PtCo3Ge2 [P-6m2]; PET-OMat-S (machine-learned potential); average volume per atom 12.9 A^3/atom
C20H13Br2N [No. 2]; rVV10 (remark: doubtful: two programs disagree under rVV10); mh* (harmonic average over directions) 7.804 m_e
B4NP2Sb [No. 156]; AM05; electronic DOS in a window of about ±0.2 eV centered on the Fermi energy 0.117 states/eV per atom
MgZrGa6 [No. 8]; PET-OMAD-S (machine-learned potential); Voigt–Reuss–Hill shear modulus 27.85 GPa; VRH Young's modulus 75.01 GPa; max. Γ phonon freq. (computed cell) 258.8 cm^-1; ΔE relative to the P4/mmm configuration -1.197 meV per atom; ν (Hill average) 0.347; polycrystalline longitudinal elastic wave velocity vl 4.253 km s⁻¹